{"compound": "WMo3", "space_group": "Fm-3m", "method": "r2SCAN", "theoretical E_gap [eV]": 0.00}
{"compound": "orthorhombic ZnBeSe2(210) slab", "space_group": "Pna21, no. 33", "method": "r2SCAN", "E_surf [J/m²]": 0.43}
{"compound": "orthorhombic Li3Ba2AgTe4", "space_group": "Pmc21, no. 26", "method": "r²SCAN+rVV10", "net magnetization [μB/atom]": 0.00}
{"compound": "hexagonal Y2Pd12P7", "space_group": "P-6, no. 174", "method": "r²SCAN+rVV10", "formation energy per atom [eV atom⁻¹]": -0.75}